Calculated properties

Task: estimate the r2SCAN+rVV10 result for Fm-3m LiI(110) on Aea2 Si2CN4(100).
Answer: work of separation 0.491 J m⁻², minimum atom–atom distance between film and substrate 1.98 Å and interfacial dipole -0.213 eV

Q: What does r2SCAN+rVV10 give for Pm-3m ScAl3(100) on P4/nmm BaHfN2(001) (remark: this method failed a lab check: work of separation)?
A: The work of separation is 1.37 J m⁻².

Task: estimate the r2SCAN+rVV10 result for tetragonal Sn(100) deposited on orthorhombic PtGe(001).
Answer: work of separation 1.48 J m⁻², minimum atom–atom distance between film and substrate 2.68 Å and contact potential difference (CPD) -0.717 eV

Q: What does r2SCAN+rVV10 give for a two-layer VBr2 slab?
A: The work of separation is 0.206 J m⁻², the tangential stiffness is 11.3 GPa/nm and the vertical separation Δz from the lower layer's top atom to the upper layer's bottom atom is 3.22 Å.

Q: What does r2SCAN+rVV10 give for rhombohedral Ba2BiSbO6(11-20) deposited on tetragonal CuInSe2(110)?
A: The work of separation is 0.606 J m⁻², the minimum atom–atom distance between film and substrate is 2.02 Å and the interfacial dipole is -0.840 eV.

Task: estimate the r2SCAN+rVV10 result for tetragonal SrO2(001) deposited on rhombohedral NaYS2(10-14).
Answer: work of separation 0.509 J m⁻², minimum atom–atom distance between film and substrate 2.30 Å and interfacial dipole -1.09 eV

Q: What does r2SCAN+rVV10 give for P21/c La2Si2O7(100) on P63/mmc BaAgSb(0001)?
A: The work of separation is 1.23 J m⁻², the minimum atom–atom distance between film and substrate is 2.57 Å and the interfacial dipole is -0.236 eV.

Q: What does r2SCAN+rVV10 give for tetragonal BiOBr(001) deposited on rock-salt LiF(100)?
A: The work of separation is 0.224 J m⁻², the minimum atom–atom distance between film and substrate is 2.98 Å and the interfacial dipole is 0.325 eV.

Task: estimate the r2SCAN+rVV10 result for Fm-3m BaF2(111) on F-43m InAs(111)A, fit 2.
Answer: work of separation 0.640 J m⁻², minimum atom–atom distance between film and substrate 2.34 Å and interfacial dipole -1.09 eV

Task: estimate the r2SCAN+rVV10 result for cubic BAs(110) deposited on tetragonal Cu2CdSiTe4(110).
Answer: work of separation 0.595 J m⁻², minimum atom–atom distance between film and substrate 2.12 Å and interfacial dipole 0.115 eV

Q: What does r2SCAN+rVV10 give for orthorhombic W2C(010) deposited on tetragonal TeO2(100) (remark: this method failed a lab check: work of separation)?
A: The work of separation is 3.39 J m⁻².

Task: estimate the r2SCAN+rVV10 result for Ima2 Sr2In2O5(100) on P4/nmm LaCuOSe(100).
Answer: work of separation 1.24 J m⁻², minimum atom–atom distance between film and substrate 2.03 Å and interfacial dipole 0.533 eV